Relaxed structures from a DFT study of an N vacancy near the interface of SiO2 on GaN(1-100)

They can include metastable forms and reference structures, such as a clean host or a free molecule. Learned potentials proposed many of the starting structures, and made any amorphous part.

A periodic cell (Ga160H8N159O140Si70, charge +1), relaxed in HSE06:
537
Lattice="12.7344 10.3688 0 -12.7344 10.3688 0 -0.7418 0.9081 25.2844" pbc="T T T"
N -1.841 15.074 0.427
N -1.864 4.689 0.526
Ga -1.84 2.71 0.624
N 4.568 4.833 0.617
Ga 1.391 8.046 0.602
N 10.851 9.878 0.632
N -11.274 10.016 0.603
N 1.453 10.037 0.604
Ga -1.834 13.102 0.607
N 4.57 15.188 0.634
Ga 1.388 18.398 0.619
Ga 1.395 2.78 0.673
N -5.031 4.609 0.734
N 1.381 4.737 0.673
Ga -1.806 7.93 0.663
Ga -5.002 8.014 0.7
Ga 7.735 8.005 0.697
N -1.893 9.889 0.677
Ga 1.399 13.163 0.691
N -5.022 14.975 0.697
N 1.39 15.114 0.678
Ga -1.807 18.297 0.658
Ga -8.193 8.037 0.782
Ga 4.549 8.051 0.8
N -8.12 9.996 0.816
N 4.617 10.006 0.835
Ga -8.148 13.242 0.791
Ga 4.59 13.236 0.808
N -5.043 9.983 0.907
N 7.693 9.97 0.912
Ga -5.01 13.061 0.938
Ga 7.726 13.058 0.951
Ga -0.217 0.227 1.491
Ga -0.252 5.422 1.502
Ga -0.22 10.609 1.505
Ga -3.402 15.729 1.546
Ga -0.255 15.791 1.479
N -0.224 2.176 1.579
Ga -3.418 5.364 1.597
Ga 6.164 5.419 1.643
Ga 2.962 5.475 1.583
N -3.401 7.312 1.637
N -0.183 7.377 1.593
N -0.227 12.559 1.581
Ga 2.966 15.841 1.593
N -3.396 17.676 1.631
N -0.193 17.741 1.598
Ga -6.58 5.423 1.661
N -6.587 7.365 1.683
N 2.917 7.417 1.665
N 6.155 7.361 1.682
Ga -9.751 10.643 1.683
Ga -3.401 10.582 1.732
Ga 2.98 10.648 1.69
Ga 9.344 10.569 1.717
N -3.339 12.527 1.729
N 9.392 12.512 1.742
N -9.759 12.595 1.674
N 2.976 12.598 1.688
N 2.92 17.782 1.675
Ga -6.599 10.631 1.827
Ga 6.145 10.63 1.837
N -6.631 12.571 1.826
N 6.108 12.568 1.84
Ga -0.225 2.821 3.416
N -0.23 4.785 3.369
N 2.969 4.81 3.427
Ga -0.205 8.012 3.423
N -0.211 9.976 3.382
Ga -0.228 13.196 3.418
N -3.391 15.146 3.421
N -0.234 15.157 3.357
N 2.967 15.18 3.438
Ga -0.208 18.377 3.427
N -0.212 20.34 3.374
Ga -3.37 2.818 3.53
Ga 2.962 2.853 3.491
N -3.398 4.772 3.453
Ga -9.794 8.025 3.498
Ga -6.585 8.002 3.517
Ga -3.394 7.977 3.468
Ga 2.94 8.024 3.491
Ga 6.158 7.997 3.514
Ga 9.346 7.97 3.466
N -3.393 9.934 3.534
N 9.349 9.928 3.524
N -9.772 9.983 3.494
N 2.962 9.983 3.499
Ga -3.371 13.195 3.52
Ga 2.964 13.225 3.503
N -6.585 15.17 3.487
N 6.145 15.172 3.504
N 6.147 9.947 3.609
N -6.593 9.951 3.605
Ga -6.593 13.221 3.598
Ga 6.146 13.222 3.608
Ga 1.356 5.432 4.337
Ga -1.795 15.793 4.345
Ga 1.349 15.803 4.338
N -1.775 2.182 4.413
N 1.356 2.207 4.377
Ga -4.978 5.427 4.401
Ga -1.792 5.423 4.352
Ga 4.544 5.444 4.391
N -8.198 7.392 4.428
N -4.982 7.372 4.423
N -1.785 7.373 4.382
N 1.355 7.384 4.404
N 4.54 7.389 4.41
N 7.758 7.369 4.42
Ga -11.385 10.62 4.362
Ga -4.976 10.603 4.449
Ga -1.779 10.6 4.376
Ga 1.35 10.623 4.366
Ga 4.54 10.62 4.447
Ga 7.767 10.597 4.448
Ga 10.959 10.593 4.375
N -4.968 12.562 4.446
N -1.78 12.556 4.41
N 1.353 12.58 4.381
Ga -4.973 15.794 4.386
Ga 4.54 15.816 4.401
N -1.782 17.741 4.391
N 1.354 17.753 4.412
Ga -8.2 10.62 4.45
N -8.204 12.575 4.453
N 4.534 12.575 4.458
N 7.768 12.557 4.454
Ga -1.795 2.835 6.234
Ga 1.363 2.842 6.21
N -4.979 4.794 6.243
N -1.8 4.792 6.205
N 1.367 4.799 6.189
N 4.556 4.803 6.233
Ga -1.791 8.018 6.217
Ga 1.372 8.026 6.234
Ga 4.552 8.025 6.244
N -11.37 9.983 6.207
N -1.793 9.973 6.221
N 1.366 9.985 6.212
N 10.945 9.972 6.221
Ga -1.8 13.211 6.23
Ga 1.361 13.217 6.212
N -4.98 15.165 6.232
N -1.804 15.166 6.201
N 1.36 15.172 6.195
N 4.555 15.175 6.243
Ga -1.786 18.387 6.23
Ga 1.367 18.397 6.242
Ga -8.19 8.029 6.265
Ga -4.983 8.02 6.255
Ga 7.753 8.018 6.254
N -8.192 9.978 6.271
N -4.983 9.972 6.275
N 4.55 9.977 6.263
N 7.755 9.97 6.274
Ga -8.187 13.22 6.265
Ga -4.977 13.212 6.264
Ga 4.554 13.221 6.266
Ga 7.763 13.208 6.271
Ga -6.576 5.441 7.146
Ga -3.379 5.434 7.145
Ga -0.213 5.436 7.129
Ga 2.952 5.443 7.132
Ga 6.156 5.441 7.147
Ga -3.381 10.619 7.144
Ga -0.214 10.621 7.137
Ga 2.956 10.626 7.136
Ga 9.357 10.614 7.149
N -9.788 12.576 7.145
N 2.951 12.58 7.14
Ga -3.386 15.804 7.146
Ga -0.222 15.812 7.138
Ga 2.947 15.817 7.133
Ga -0.209 20.983 7.145
N -0.215 2.2 7.151
N -6.588 7.391 7.176
N -3.377 7.386 7.156
N -0.211 7.389 7.169
N 2.962 7.395 7.167
N 6.144 7.391 7.167
Ga -9.791 10.622 7.15
Ga -6.59 10.621 7.155
Ga 6.149 10.616 7.156
N -6.578 12.577 7.162
N -3.384 12.574 7.178
N -0.22 12.576 7.151
N 6.16 12.576 7.167
N 9.354 12.572 7.183
N -3.375 17.754 7.156
N -0.204 17.761 7.198
N 2.948 17.767 7.197
Ga -0.221 2.84 8.972
N -3.376 4.8 8.997
N -0.212 4.797 8.975
N 2.95 4.807 8.971
Ga -6.588 8.037 9.009
Ga -3.359 8.028 8.989
Ga -0.2 8.025 9.006
Ga 2.975 8.039 9.011
Ga 6.132 8.031 9.006
N -9.78 9.986 8.98
N -6.589 9.984 8.982
N -3.391 9.988 8.986
N -0.214 9.99 8.982
N 2.973 9.992 8.967
N 6.141 9.984 8.983
N 9.341 9.987 8.983
Ga -9.777 13.221 8.964
Ga -6.579 13.232 8.985
Ga -3.404 13.229 9.007
Ga -0.228 13.239 8.964
Ga 2.976 13.234 8.951
Ga 6.169 13.221 8.989
Ga 9.345 13.214 9.015
N -6.577 15.182 8.991
N -3.391 15.175 8.995
N -0.227 15.189 8.99
N 2.956 15.187 8.973
N 6.168 15.178 8.992
Ga -3.379 18.401 8.983
Ga -0.188 18.402 9.045
Ga 2.952 18.412 9.045
N -0.208 20.348 8.98
Ga 1.404 10.637 9.848
N 1.374 12.594 9.841
N -1.801 2.201 9.931
N 1.366 2.19 9.863
Ga -4.972 5.434 9.895
Ga -1.776 5.439 9.904
Ga 1.368 5.475 9.896
Ga 4.546 5.461 9.883
N -4.96 7.385 9.884
N 1.41 7.418 9.946
N 7.753 7.381 9.862
Ga -11.357 10.591 9.921
Ga -8.189 10.618 9.891
Ga -1.813 10.641 9.864
Ga 4.554 10.611 9.909
Ga 7.731 10.638 9.872
Ga 10.938 10.609 9.889
Ga -5.005 10.652 9.865
N -8.172 12.574 9.864
N -4.999 12.604 9.945
N -1.805 12.6 9.933
N 4.571 12.577 9.871
Ga -4.981 15.799 9.928
Ga -1.815 15.816 9.937
Ga 4.558 15.833 9.871
Ga 1.365 15.855 9.896
N -1.791 17.76 9.943
N -8.187 7.41 9.97
N -1.791 7.389 9.951
N 4.54 7.413 9.983
N 7.744 12.604 9.96
N 1.395 17.791 10.067
Ga 1.377 2.863 11.643
Ga 7.736 8.049 11.65
Ga 1.427 13.319 11.604
N 1.341 4.847 11.722
N 4.534 4.82 11.687
Ga -4.917 8.09 11.661
N -11.347 9.934 11.741
N -8.199 9.981 11.705
N -5.002 10.02 11.674
N -1.792 10.031 11.745
N 1.404 10.027 11.706
N 4.521 9.981 11.733
N 7.703 9.997 11.671
N 10.929 9.954 11.704
Ga -8.189 13.238 11.664
Ga 4.579 13.241 11.667
Ga -1.825 13.301 11.75
N 4.581 15.201 11.68
N 1.367 15.257 11.72
Ga -1.795 2.806 11.766
N -4.924 4.814 11.796
N -1.803 4.766 11.777
Ga -1.516 8.049 11.826
Ga -8.158 8.054 11.821
Ga 1.09 8.078 11.809
Ga -5.038 13.242 11.8
Ga 7.727 13.214 11.819
N -4.971 15.177 11.788
N -1.843 15.224 11.803
Ga -1.799 18.376 11.769
Ga 4.513 8.031 11.867
Ga 1.404 18.389 12.002
Ga -0.185 10.772 12.324
Ga -3.336 5.596 12.514
N -9.783 12.594 12.514
N 2.968 12.637 12.51
N -0.171 2.11 12.616
N -6.468 7.372 12.584
N 6.217 7.354 12.62
Ga -6.612 10.581 12.648
Ga 9.313 10.575 12.582
Ga -3.423 10.657 12.591
N 9.34 12.517 12.647
N -3.4 12.582 12.635
N -0.15 12.635 12.562
Ga 2.998 15.825 12.646
Ga 6.154 15.793 12.65
N -3.441 17.815 12.647
Ga -0.211 20.886 12.65
Ga 2.96 5.446 12.682
N -3.307 7.509 12.711
Ga -9.773 10.615 12.701
Ga 2.97 10.647 12.71
Ga 6.126 10.557 12.676
N -6.642 12.535 12.719
N 6.113 12.538 12.743
Ga -6.614 15.77 12.654
Ga -0.195 5.212 12.815
Ga -3.428 15.844 12.811
Ga -0.223 15.761 12.761
N -0.253 17.71 12.912
N 3.086 7.364 13.124
N 3.097 17.774 13.084
H 9.375 12.754 13.638
H -3.383 12.868 13.614
O -0.756 6.714 13.719
Si 2.922 13.275 14.146
O 2.905 14.857 14.143
O 2.82 4.424 14.154
Si -6.408 8.002 14.225
O -6.68 9.57 14.166
O 6.07 9.55 14.196
O 9.146 9.791 14.186
O -3.578 9.87 14.193
H -9.822 10.25 14.177
H 2.799 10.323 14.189
Si 0.062 13.146 14.234
Si -9.84 13.21 14.162
O -6.746 14.794 14.182
O 6.053 14.819 14.179
O -0.255 20.005 14.245
Si 0.053 2.617 14.278
O -0.171 4.184 14.311
Si 6.334 7.975 14.271
Si -3.557 8.29 14.333
Si -6.964 13.224 14.333
Si 5.784 13.256 14.345
O -0.228 14.711 14.261
Si -3.546 18.565 14.255
Si -0.611 18.474 14.513
O -3.368 15.438 14.588
O 1.541 2.187 14.772
O -8.447 12.735 14.812
O 1.536 12.71 14.762
O 4.296 12.769 14.809
O -7.559 7.089 14.898
Si 3.59 7.469 14.87
O 7.802 7.626 14.893
O -4.958 7.652 14.859
Si 3.604 17.885 14.874
O -2.154 18.134 14.927
O 5.18 7.082 14.974
O -0.97 12.166 15.009
O -1.074 1.828 15.121
O -2.559 5.377 15.175
Si -1.454 6.61 15.166
O -2.361 7.933 15.335
O -6.035 12.546 15.435
O 6.672 12.623 15.501
O 3.648 8.917 15.64
O -9.037 8.927 15.707
O 2.789 16.855 15.804
O 0.135 17.841 15.783
O 2.748 6.484 15.855
Si -3.399 15.039 16.143
O -4.505 4.095 16.36
O -0.423 6.58 16.365
O -2.428 13.771 16.37
Si -1.399 12.578 16.523
Si -3.027 4.656 16.582
O -4.845 14.501 16.6
Si -1.218 2.084 16.706
Si 7.443 13.125 16.812
O -2.062 3.432 16.912
Si -5.493 13.063 16.866
O 8.377 11.856 17.06
Si 3.879 9.145 17.24
O 0.239 2.338 17.318
Si -8.823 9.123 17.322
O -2.02 11.307 17.288
O -4.565 11.818 17.252
O -0.072 13.107 17.267
O -3.006 16.129 17.266
O 0.458 8.885 17.445
Si 2.729 16.776 17.436
Si 0.067 18.02 17.403
Si 2.813 6.381 17.49
O 10.825 11.223 17.473
O 2.738 10.239 17.605
Si 0.044 7.339 17.712
O -9.913 10.248 17.726
O 0.398 19.584 17.664
O -2.961 5.708 17.775
O -9.092 7.645 17.943
O 3.66 7.687 17.932
O 5.266 9.637 17.93
O 1.202 16.983 17.917
O -7.436 9.569 18.05
O 3.487 5.043 18.094
O 1.336 6.476 18.146
O -6.524 13.314 18.065
O 6.624 13.486 18.143
O 3.309 15.414 18.063
Si -3.363 11.39 18.196
Si 9.382 11.369 18.194
O -1.295 17.73 18.195
Si 1.377 9.847 18.382
Si -11.242 9.937 18.595
Si -2.612 16.898 18.625
O -1.16 7.329 18.772
O -3.666 9.972 18.847
O 8.921 9.977 18.768
Si 0.442 12.761 18.761
Si 0.541 2.383 18.906
O 0.614 11.163 18.863
O 1.804 13.514 19.036
O 1.656 3.476 19.123
Si -2.519 6.523 19.092
O -3.848 17.83 19.09
Si 3.114 4.056 19.338
O -11.744 11.268 19.334
O 9.442 12.528 19.327
O -3.172 12.575 19.282
O 4.35 13.281 19.266
Si 3.144 14.334 19.264
O -3.768 7.465 19.443
Si 5.62 9.869 19.522
Si -7.01 12.93 19.548
Si 5.903 12.961 19.494
O -8.591 13.205 19.497
O 1.806 8.958 19.64
Si -7.114 9.841 19.643
O -0.757 2.848 19.729
O 6.132 11.388 19.683
O 1.884 19.218 19.693
Si 8.496 8.843 19.816
O -0.65 13.266 19.821
O -6.715 11.386 19.853
Si -4.178 8.93 19.962
O 6.877 8.944 20.017
O -2.265 16.011 19.955
O -5.793 9.006 20.11
O -2.168 5.566 20.334
Si -2.094 2.275 20.415
O 4.266 9.693 20.42
Si -2.048 12.76 20.435
O -8.43 9.556 20.562
O 3.084 4.813 20.749
O -6.289 13.774 20.734
O 3.103 15.022 20.723
Si 2.923 8.837 20.791
O 6.473 13.662 20.841
O 3.451 7.344 20.938
Si -9.79 8.711 20.884
O 10.95 11.137 20.857
O -1.799 11.302 21.034
O 3.425 17.566 20.977
O 5.503 5.792 21.209
O 9.395 9.037 21.173
O -4.539 15.691 21.163
O 5.506 16.04 21.213
O -4.503 5.16 21.316
O -3.344 9.201 21.329
Si -2.938 15.458 21.329
Si 3.913 5.941 21.511
O -2.592 13.88 21.451
Si -6.013 15.144 21.54
Si 3.909 16.16 21.518
O -2.585 3.297 21.559
Si -2.924 4.88 21.576
Si 6.722 15.047 21.63
O -0.681 8.99 21.805
O -0.704 19.269 21.82
Si -2.04 20.201 21.771
Si -2.002 9.941 21.864
O 2.061 9.206 22.095
O -10.693 9.086 22.158
O -2.372 16.124 22.727
Si 0.6 9.309 22.784
Si 0.565 19.599 22.811
O -2.367 5.505 22.977
O 3.496 5.812 23.081
O -12.43 10.818 23.131
O 0.323 10.892 23.109
O 3.524 16.072 23.103
O 10.49 10.445 23.247
O -6.012 15.042 23.163
O 6.664 15.025 23.25
O -2.17 10.418 23.39
O -4.514 11.041 23.841
O 8.198 11.024 23.831
O -10.11 11.244 23.837
O -7.307 11.065 23.889
O 5.421 11.061 23.898
O 2.625 11.259 23.86
O -4.458 6.584 23.987
O -4.457 16.969 23.953
O -7.108 6.821 24.147
O 5.636 6.808 24.126
O 0.59 8.449 24.144
Si -2.853 16.831 24.112
Si -2.865 6.404 24.227
Si -5.828 16.216 24.25
O 0.545 18.753 24.18
Si -5.842 5.857 24.295
Si -2.991 11.406 24.323
Si 9.732 11.395 24.273
Si -11.646 11.626 24.258
Si 1.092 11.664 24.267
O -2.67 2.59 24.389
O 0.769 2.818 24.363
Si 4.044 6.622 24.356
O -2.279 7.865 24.411
O -2.65 12.968 24.386
O 0.787 13.225 24.374
Si 4.036 16.949 24.357
O -2.3 18.294 24.375
O -9.282 8.05 24.513
O 3.49 8.101 24.515
H -5.69 8.727 24.47
H 7.041 8.719 24.467
Si -5.875 11.531 24.547
Si -8.71 11.659 24.494
Si 4.028 11.663 24.511
O -8.67 13.252 24.538
Si 6.854 11.519 24.556
O 4.08 13.254 24.554
O -5.792 13.102 24.663
O 6.957 13.087 24.683
H 0.659 5.989 24.995
H 0.676 16.363 25
